Computed values

At the DFT-HSE06 level, an aluminum interstitial (Al<sub>i</sub>) in α-aluminum(III) oxide in No. 167 (charge 0, spin 1/2, about C3 symmetry, nucleus: Al with 3 O at 1.80 Å and 1 Al at 2.24 Å, part of the defect, 2.42 Å from the atom with the most spin) (remark: the state is in doubt; the isotropic part lacks core polarization) shows a principal ²⁷Al hyperfine value (smallest in size) of 341 MHz, a principal ²⁷Al hyperfine value (middle in size) of 341 MHz and a principal ²⁷Al hyperfine value (largest in size) of 473 MHz.
According to DFT-HSE06, Al on N's site in wurtzite AlN in P63mc (charge +3, spin 1/2, about C1 symmetry, nucleus: Al with 2 N at 2.00 to 2.08 Å and 4 Al at 2.31 to 2.61 Å, part of the defect and with the most spin) (remark: this charge is never the stable one; the isotropic part lacks core polarization) has a principal ²⁷Al hyperfine value (smallest in size) of 77.9 MHz, a principal ²⁷Al hyperfine value (middle in size) of 83.8 MHz and a principal ²⁷Al hyperfine value (largest in size) of 244 MHz.
According to DFT-HSE06, a complex of a missing nitrogen atom and silicon-site aluminum (v<sub>N</sub>–Al<sub>Si</sub>) in beta-trisilicon tetranitride (charge -1, spin 1/2, on the N site with 3 Si at a mean 1.73 Å, about Cs symmetry, nucleus: Al with 3 N at 1.87 to 1.89 Å, part of the defect, 2.72 Å from the atom with the most spin) (remark: the isotropic part lacks core polarization) has a principal ²⁷Al hyperfine value (smallest in size) of -34.3 MHz, a principal ²⁷Al hyperfine value (middle in size) of -53.2 MHz and a principal ²⁷Al hyperfine value (largest in size) of -55.0 MHz.
According to DFT-HSE06, Al on Hf's site next to a vacancy of O in monoclinic HfO2 in P21/c (charge +2, spin 1/2, on the O site with 3 Hf at a mean 2.08 Å, about C1 symmetry, nucleus: Al with 5 O at 1.85 to 1.91 Å, part of the defect, 1.86 Å from the atom with the most spin) (remark: the isotropic part lacks core polarization) has a principal ²⁷Al hyperfine value (smallest in size) of -26.2 MHz, a principal ²⁷Al hyperfine value (middle in size) of -29.6 MHz and a principal ²⁷Al hyperfine value (largest in size) of -30.3 MHz.
At the DFT-HSE06 level, a complex of an oxygen interstitial and gallium-site aluminum (O<sub>i</sub>–Al<sub>Ga</sub>) in monoclinic indium gallium zinc oxide in No. 10 (Ga and Zn ordered in rows, charge +1, spin 1/2, about Cs symmetry, nucleus: Al with 5 O at 1.81 to 1.95 Å, part of the defect, 1.95 Å from the atom with the most spin) (remark: the isotropic part lacks core polarization) shows a principal ²⁷Al hyperfine value (smallest in size) of -4.19 MHz, a principal ²⁷Al hyperfine value (middle in size) of -6.98 MHz and a principal ²⁷Al hyperfine value (largest in size) of -7.34 MHz.